Computed values

the gas-phase reaction TaH3Cp2 → TaH2Cp2 + H by RPBE//PBE0-D3(BJ) (remark: not checked against measurements) => ΔH_298K of reaction 245.8 kJ/mol
free-standing (10-11) film of 6 cation layers cut from hexagonal (P-3m1) La2O3, Miller indices referred to a 3.9 × 3.9 × 6.1 Å cell, clean surface by r2SCAN+rVV10 (remark: not checked against measurements; the k-mesh can miss a band edge) => EA (bulk band edge, mean of both faces) -1.90 eV
pristine NiAl(110), surface Al atom (bonded to 6 Ni and 2 Al, and to N of the adsorbate; 0.2 Å above the adsorbate-free surface's top heavy atom) beside intact adsorbed HNEtMe, θ = 1.08 nm⁻² by PBEsol ΔSCF on r2SCAN+rVV10 geometries (remark: its lab check passed, but had no case like this) => Al 2p3/2 binding energy shift relative to the substrate peak 0.29 eV
Σ9 (111)/(-1-15) asymmetric tilt CSL boundary about the [1-10] axis in fcc Cu by DFT (r2SCAN) (remark: not checked against measurements; a lower structure may exist; may depend on the cell's size) => W_sep (work of separation) 2.71 J m-2
gallium zinc oxide (amorphous, 1 Ga per 5 Zn), O atom (bonded to 4 Zn; 3.20 Å from the defect) at interstitial H (charge -1; as H on metal; nearest metals Zn at 1.6 Å, Zn at 1.7 Å, Zn at 2.2 Å, Zn at 2.8 Å and Zn at 3.2 Å) by DFT (r2SCAN) (remark: not checked against measurements; a learned potential made the glass; usually not the lowest form at this charge; includes a lasting rearrangement of the glass; without the cell's charged background, about 0.2 eV higher per unit of positive charge; with the core hole its sign may differ) => initial-state ΔBE(O 1s) vs. the O mean in the defect-free film -0.19 eV, defect-induced initial-state shift in the O 1s binding energy of the same atom 0.17 eV
Ca-substituted rocksalt MgO (4 Ca_Mg per 16-f.u. cell), single-domain crystal at 0 K modeled by one zero-stress SQS, strain held fixed, space group P1, pseudocubic lattice constants a ≤ b ≤ c by DFT-LDA (remark: not checked against measurements; r2SCAN+rVV10 misses the rise in permittivity seen in real (Be,Mg)O films) => large-signal εr (E ∥ c, ±1 MV/cm) 14.9, induced polarization along c at 1 MV/cm 1.23 μC cm⁻², stored energy density U under an electric field of 1 MV/cm along c 0.62 J/cm³
gas-phase reaction IrCl(CO)2 → IrCl(CO) + CO by PBE0-D3(BJ) (remark: not checked against measurements; spin-orbit coupling is treated only roughly) => bond dissociation enthalpy (BDE) at 298 K 264.9 kJ/mol, entropy change of the reaction at 298 K and 1 bar 151 J/(mol K)
FeSi-type CoSi, single-crystalline, specularity parameter p = 0, average over crystal orientations by r2SCAN + a Boltzmann size-effect model (remark: not checked against measurements; its bulk resistivity comes from a calculation that missed its lab check; leaves out conduction by topological surface states) => 295 K resistivity of a square nanowire, 5 nm × 5 nm cross-section 351 μΩ·cm, 295 K resistivity of a square nanowire, 10 nm × 10 nm cross-section 224 μΩ·cm, 295 K resistivity of a square nanowire, 20 nm × 20 nm cross-section 153 μΩ·cm, 295 K resistivity of a square nanowire, 50 nm × 50 nm cross-section 105 μΩ·cm
clean ruthenium (0001) surface, reaction HfCp(NMe2)3 → C11H22HfN3* + H* (by C-H scission; HfCp(NMe2)3 = (cyclopentadienyl)tris(dimethylamido)hafnium), 1.01 nm² supercell, gas pressure 10 Pa by transition-state theory on optB88-vdW//r2SCAN+rVV10 (remark: r2SCAN+rVV10 missed its lab check on sticking probabilities; crowded by its periodic images) => log10 of the net rate per site in s⁻¹ at 150 °C, for this reaction in the absence of competing ones 4.1, log10 of the net rate per site in s⁻¹ at 250 °C, for this reaction in the absence of competing ones 4.1, log10 of the net rate per site in s⁻¹ at 350 °C, for this reaction in the absence of competing ones 4.0, log10 of the net rate per site in s⁻¹ at 450 °C, for this reaction in the absence of competing ones 4.0
Cl_O in low-density a-InGaZnO4 (4.75 g/cm³), O site originally coordinated by Ga (1.82 Å) and two In (2.06, 2.11 Å), EF at the CBM, referenced to ½Cl2 and ½O2 by DD-PBE0 (remark: a learned potential made the glass; not checked against measurements; one site in one model; the ion has left its site, so it's more like an interstitial near a neutral vacancy) => E^f (q = -1) 1.58 eV
TiSb2 (space group I4/mcm), r2SCAN-relaxed structure by hybrid DFT (HSE06) => average Fermi velocity 4.87 ×10⁵ m/s
diamond cubic Si (space group Fd-3m), Te on Si's site next to a vacancy of Si, net spin 2 μB at charge 0 and 1 μB at charge -1 by DD-r2SCAN + one-dimensional multiphonon theory with HSE06 coupling (remark: the spin is unsure; from an extrapolated curve; such values missed their lab check badly, and real capture can be far faster) => σn (direct multiphonon, 300 K, q = 0) 2.7e-15 cm²
a single Ti adatom on monolayer WSe2, unreacted with the surface by r2SCAN+rVV10 (remark: this method missed its lab check) => adsorption energy relative to the isolated gas-phase atom (positive = exothermic) 1.54 eV
isolated system of one neutral cadmium atom and one neutral antimony atom, lowest electronic state found, unrestricted calculation by scalar-relativistic r2SCAN (remark: spin-contaminated, so the true ground state's may differ) => net number of unpaired electrons at 0.5 Å 1
the product complex of the gas-phase ligand exchange WO2Cl2 + Zn(C2H5)2 → WO2(C2H5)Cl + Zn(C2H5)Cl, singlet by PW6B95-D3(BJ)//ωB97X-D3(BJ) (remark: not checked against measurements) => ΔH(298 K) relative to separated reactants -113.7 kJ/mol
carbon-bridged OSG (SiCOH) with bridging CH2:O = 1:3 (model Si32C16O48H32), reaction Si-O + NH3 → Si-NH2 + H-O of one molecule with one Si-O bond, one scissile bond of 1.62 Å selected for a low-lying transition state, with 4 O around the target Si and 2 Si around the leaving O, whose other bond is at 135° to it by r2SCAN+rVV10 (remark: barely checked against measurements; the glass is a bond-switching model; probably about 0.2 eV too low, to judge by coupled cluster on molecules) => transition-state energy relative to the gas-phase molecule and pristine glass 1.17 eV, ETS − E(lowest state of the molecule beside the bond) 1.38 eV